Simulation summary

r²SCAN+rVV10 predicts that a-Hf₀.₇₈Mg₀.₂₂O₁.₇₈ (remark: a learned potential made the glass; this method failed its lab check; its conductivities tend to be low) has a Allen-Feldman thermal conductivity at 300 K of 0.856 W/(m K) and a thermal diffusivity at 300 K of 0.328 mm²/s.
DFT (r2SCAN) gives a-B₀.₃₁Si₀.₃₁Na₀.₂₅P₀.₁₃O₁.₅₃₅ (remark: a learned potential made the glass) a static dielectric constant of 4.917.
r²SCAN+rVV10 predicts that a-Ge₁₈In₁₆S₂₉Se₃₇ (remark: a learned potential made the glass) has a harmonic heat capacity (100 K) of 0.223 J/(g K), a harmonic heat capacity (150 K) of 0.275 J/(g K), a harmonic heat capacity (200 K) of 0.304 J/(g K), a harmonic heat capacity (250 K) of 0.320 J/(g K), a harmonic heat capacity (300 K) of 0.330 J/(g K) and a harmonic heat capacity (400 K) of 0.341 J/(g K).
DFT (r2SCAN) predicts that amorphous B₃₂Ta₆₈ alloy (remark: a learned potential made the glass; not converged) has a thermopower at 300 K of 1.6 μV/K.
r²SCAN with HSE06's shift gives amorphous Ge31S36Se33 (remark: a learned potential made the glass; this method failed a lab check: Tauc gap, between like materials) a theoretical Tauc gap of 1.667 eV.
DFT (r2SCAN) gives amorphous Zr54Cu28Al18 (remark: a learned potential made the glass) a density of 6.39 g/cm³.
DFT (r2SCAN) predicts that amorphous Ni50Ti28B22 (remark: a learned potential made the glass) has a harmonic heat capacity (500 K) of 0.519 J/(g K) and a harmonic heat capacity (600 K) of 0.528 J/(g K).
r²SCAN+rVV10 gives a-Hf₀.₉₅Al₀.₀₅OxNy (N/(N+O) = 0.14) (remark: a learned potential made the glass) a density of 9.56 g/cm³.
r²SCAN with HSE06's shift predicts that amorphous Al56Hf44 oxynitride with 26% N (remark: a learned potential made the glass) has a theoretical Tauc gap of 4.252 eV and a refractive index at 633 nm of 2.046.
r²SCAN+rVV10 predicts that a-Ge₉Se₉₁ (remark: a learned potential made the glass; its conductivities tend to be high) has a Cahill-Pohl minimum thermal conductivity at 300 K of 0.22 W/(m K), a Cahill-Pohl minimum thermal conductivity at high temperature of 0.23 W/(m K), a longitudinal speed of sound of 1.96 km/s and a transverse speed of sound of 1.03 km/s.
hybrid DFT (HSE06) predicts that Auᵢ in a-Si₀.₃₃₃₃O₀.₆₆₆₇ (average over sites) (remark: this method failed its lab check; a learned potential made the glass; HSE06 spreads holes too much in silica; often metastable) has a transition level above valence band (+2/+1) of -0.13 eV and a transition level below conduction band (+2/+1) of 7.62 eV.
a learned potential predicts that a-As₄₀Sb₂₀Se₁₂Te₂₈ has a density of 5.340 g/cm³, a number density of 32.314 atoms/nm³ and a mean coordination of 2.815.
r²SCAN+rVV10 predicts that a-Ge₃₁Se₆₃Te₆ (remark: a learned potential made the glass; this method failed its lab check; its conductivities tend to be low) has a Allen-Feldman thermal conductivity (100 K) of 0.124 W/(m K), a Allen-Feldman thermal conductivity (150 K) of 0.133 W/(m K), a Allen-Feldman thermal conductivity (200 K) of 0.137 W/(m K), a Allen-Feldman thermal conductivity (250 K) of 0.139 W/(m K), a Allen-Feldman thermal conductivity (400 K) of 0.142 W/(m K) and a Allen-Feldman thermal conductivity (500 K) of 0.143 W/(m K).
r²SCAN+rVV10 predicts that a-La₀.₃₉Hf₀.₃₂Al₀.₂₉O₁.₆₆ (remark: a learned potential made the glass) has an electronic dielectric constant of 3.89 and a static dielectric constant of 18.8.
r²SCAN with HSE06's shift gives amorphous Al53Hf36Si11 oxide (remark: a learned potential made the glass) a theoretical Tauc gap of 5.941 eV and a refractive index at 633 nm of 1.822.
r²SCAN+rVV10 gives amorphous As12Se88 (remark: a learned potential made the glass; this method failed its lab check; its conductivities tend to be low) a Allen-Feldman thermal conductivity (600 K) of 0.139 W/(m K).
r²SCAN+rVV10 predicts that a-Ti₀.₆₁Zr₀.₃₉O₂ (remark: a learned potential made the glass; this method failed its lab check; its conductivities tend to be low) has a Allen-Feldman thermal conductivity (600 K) of 1.33 W/(m K).
r²SCAN+rVV10 predicts that amorphous H37B36Si27 at 2.069 g/cm³ (remark: a learned potential made the glass) has a pressure of 7.2 GPa.
r²SCAN with HSE06's shift predicts that amorphous Hf51Zr29Al20 oxide (remark: a learned potential made the glass) has a theoretical Tauc gap of 5.237 eV and a refractive index at 633 nm of 2.074.
r²SCAN+rVV10 predicts that a-Sb₂₈Se₆₂Te₁₀ (remark: a learned potential made the glass) has a harmonic heat capacity (100 K) of 0.202 J/(g K), a harmonic heat capacity (150 K) of 0.229 J/(g K), a harmonic heat capacity (200 K) of 0.242 J/(g K), a harmonic heat capacity (250 K) of 0.248 J/(g K), a harmonic heat capacity (300 K) of 0.252 J/(g K) and a harmonic heat capacity (400 K) of 0.255 J/(g K).
r²SCAN+rVV10 predicts that a-Ti₀.₆₂Nb₀.₂₄Lu₀.₁₄O₂.₀₅ (remark: a learned potential made the glass; this method failed its lab check; its conductivities tend to be low) has a Allen-Feldman thermal conductivity (100 K) of 0.428 W/(m K), a Allen-Feldman thermal conductivity (150 K) of 0.617 W/(m K), a Allen-Feldman thermal conductivity (200 K) of 0.757 W/(m K), a Allen-Feldman thermal conductivity (250 K) of 0.858 W/(m K), a Allen-Feldman thermal conductivity (400 K) of 1.03 W/(m K) and a Allen-Feldman thermal conductivity (500 K) of 1.08 W/(m K).
DFT (r2SCAN) predicts that a-As₁₁Ge₂₂Se₆₀Si₇ (remark: a learned potential made the glass) has a static dielectric constant of 9.445.
r²SCAN+rVV10 predicts that a-Hf₀.₆₅Al₀.₂₇Si₀.₀₈O₁.₈₆₅ (remark: a learned potential made the glass) has an electronic dielectric constant of 3.84 and a static dielectric constant of 15.0.
r²SCAN+rVV10 gives a-Si₀.₄₉Y₀.₃Al₀.₂₁OxNy (N/(N+O) = 0.32) (remark: a learned potential made the glass) a Cahill-Pohl minimum thermal conductivity at 300 K of 1.2 W/(m K), a Cahill-Pohl minimum thermal conductivity at high temperature of 1.5 W/(m K), a longitudinal speed of sound of 6.78 km/s and a transverse speed of sound of 3.68 km/s.
hybrid DFT (HSE06) gives Agᵢ in a-Te₀.₃₃₃₃O₀.₆₆₆₇ (average over sites) (remark: this method missed its lab check; a learned potential made the glass) a vertical level above valence band (charge +2 to +1) of 1.51 eV, a vertical level below conduction band (charge +2 to +1) of 2.43 eV, a vertical level above valence band (charge 0 to +1) of 1.02 eV, a vertical level below conduction band (charge 0 to +1) of 2.90 eV, a vertical level above valence band (charge 0 to -1) of 3.06 eV and a vertical level below conduction band (charge 0 to -1) of 0.86 eV.
r²SCAN+rVV10 predicts that a-Hf₀.₅₂Al₀.₃₂Zr₀.₁₆O₁.₈₄ (remark: a learned potential made the glass; this method failed its lab check; its conductivities tend to be low) has a Allen-Feldman thermal conductivity at 300 K of 0.863 W/(m K) and a thermal diffusivity at 300 K of 0.344 mm²/s.
r²SCAN+rVV10 predicts that a-Si₀.₆₂B₀.₃₁Al₀.₀₇O₁.₈₁ (remark: a learned potential made the glass; this method failed its lab check; its conductivities tend to be low) has a Allen-Feldman thermal conductivity at 300 K of 0.804 W/(m K) and a thermal diffusivity at 300 K of 0.478 mm²/s.
r²SCAN+rVV10 predicts that a-Hf₀.₆Si₀.₂₁Al₀.₁₉O₁.₉₀₅ (remark: a learned potential made the glass) has a Cahill-Pohl minimum thermal conductivity at 300 K of 0.95 W/(m K), a Cahill-Pohl minimum thermal conductivity at high temperature of 1.1 W/(m K), a longitudinal speed of sound of 4.94 km/s and a transverse speed of sound of 2.64 km/s.
r²SCAN+rVV10 gives a-Ge₁₈Se₁₆Si₃₀Te₃₆ (remark: a learned potential made the glass; its conductivities tend to be high) a Cahill-Pohl minimum thermal conductivity at 300 K of 0.32 W/(m K), a Cahill-Pohl minimum thermal conductivity at high temperature of 0.33 W/(m K), a longitudinal speed of sound of 2.74 km/s and a transverse speed of sound of 1.52 km/s.
r²SCAN+rVV10 predicts that a-B₂₅C₆₅N₁₀ (density 2.802 g/cm³) (remark: a learned potential made the glass) has a harmonic heat capacity (500 K) of 1.32 J/(g K) and a harmonic heat capacity (600 K) of 1.49 J/(g K).
r²SCAN with HSE06's shift predicts that amorphous Zn49Ge22Hf17Sn12 oxide (remark: a learned potential made the glass) has a refractive index at 633 nm of 1.990.
r²SCAN+rVV10 gives amorphous Sb18Ge15Se67 (remark: a learned potential made the glass) a density of 4.63 g/cm³.